First-principles data

Within TASK, an O-decorated regular Ge-Ge bond near the GeO<sub>2</sub>/Ge(001) interface (in the germanium, 1.1 Å away from interface 1) (remark: one site in one model; shallow levels aren't counted) is found to have a Fermi-level-independent charge state within the band gap of Ge of 0.00 e.